[r2SCAN] tetragonal potassium niobium oxide, [110] axis strained uniaxially by -2.25%: average transverse strain = 0.890 %